DFT results

* pristine copper (100) substrate, surface Cu atom (bonded to 8 Cu, and to Br of the adsorbate; level with the adsorbate-free surface's top heavy atom; one of 4 alike) beside reacted HBr (split into Br (on Cu) and H (on Cu)), θ = 0.99 nm⁻²: PBEsol ΔSCF on r2SCAN+rVV10 geometries (remark: other products may be lower) Cu 2p3/2 binding energy (referenced to the Fermi level, calibrated to one measured line) 932.54 eV, Cu 2p3/2 core-level shift with respect to the substrate line -0.27 eV